| compound | case | method | remark | ²H nuclear quadrupole coupling constant C_Q for H on O coordinated to 1 Ga and 1 Zn (mean absolute value, 7 sites) [MHz] | ²H nuclear quadrupole coupling constant C_Q for H on O coordinated to 1 Ga and 2 Zn (mean absolute value, 3 sites) [MHz] | ²H nuclear quadrupole coupling constant C_Q for H on O coordinated to 2 In and 1 Zn (mean absolute value, 5 sites) [MHz] | ²H nuclear quadrupole coupling constant C_Q for H on O coordinated to 1 In and 1 Ga (mean absolute value, 11 sites) [MHz] | size of the quadrupole coupling C_Q of ²H (mean over the 5 sites where its O is bonded to 1 In, 1 Ga and 1 Zn) [MHz] | ²H nuclear quadrupole coupling constant C_Q for H on O coordinated to 1 In and 1 Zn (mean absolute value, 3 sites) [MHz] |
|---|---|---|---|---|---|---|---|---|---|
| amorphous-phase InGaZnO4 | hydroxyl's H at interstitial H (charge -1; with two electrons trapped on metals) | r2SCAN meta-GGA | such values missed their lab check, which had only other elements; a learned potential made the glass; some sites may ionize in a larger cell; some sites aren't minima in HSE06; most sites include a lasting rearrangement of the glass; most sites are probably less stable than at charge +1 | 0.216 | 0.257 | 0.245 | 0.239 | 0.228 | 0.248 |